Simulation summary

PBEsol gives a silicon dopant on a carbon site (Si_{C}) (site 2 of 2) in Ta3CN2 in Imm2 (25% Si-doped) a density of electronic states g(E) within roughly 0.4 eV on either side of the Fermi level of 0.412 states/eV per atom.